Simulation summary

Crystal & Symmetry & Method & Transverse elastic wave velocity in the polycrystal [km/s] & θD^el [K] \\
\hline
Al3Cu8GaNb4 & I4/mmm & PET-OMAD-S (machine-learned potential) & 2.569 & 359.3 \\
CsH8Pd2Rb3 & P-4 & SevenNet-l3i5 (machine-learned potential) & 1.266 & 149.3 \\
Ag2MgS3SiTe & Cm & DFT (r2SCAN) & 1.969 & 230.0 \\
Bi3In4SbSn4 & P-43m & PET-OMat-S (machine-learned potential) & 1.160 & 119.7 \\
GeMg4O8Si & F-43m & SevenNet-0+D3(BJ) (machine-learned potential) & 5.098 & 787.4 \\
Ag8Au2InSn & P-1 & PET-MAD-S 1.6 (machine-learned potential) & 1.298 & 165.8 \\
Co3Mn2Pt3ReV3 & P-1 & MACE-MPA-0 (machine-learned potential) & 3.044 & 426.4 \\
Cd6S9SeTe2Zn6 & P31m & MACE-MPA-0 (machine-learned potential) & 2.028 & 231.5 \\
AgAl4Ba2Mg & C2/m & PET-OMAD-S (machine-learned potential) & 2.401 & 263.2 \\
ZrMnZn3Cu & R3m & PET-OMat-S (machine-learned potential) & 2.633 & 354.8 \\
Cl4Cu6S3Se & R3 & MACE-MPA-0 (machine-learned potential) & 1.588 & 191.8 \\
AsAu2Ba2BiPt2Sb2 & Pm & PET-OMat-S (machine-learned potential) & 1.606 & 181.6 \\